Calculated properties

cubic intermetallic NbV in #221 | LDA (VWN) | D(E) averaged from about 0.4 eV below to about 0.4 eV above EF: 1.594 states/eV per atom | free-carrier plasma energy averaged over all directions: 8.223 eV | product of resistivity and electron mean free path, averaged over directions: 3.689 10⁻¹⁶ Ω m²
tetragonal intermetallic AgCoAl (110) in #107, 6.1 Å thick film | PBEsol | mean nearest-neighbour (NN) spacing: 2.439 Å | extent of the slab's atomic coordinates along the surface normal: 4.223 Å | closest atom–atom distance: 2.275 Å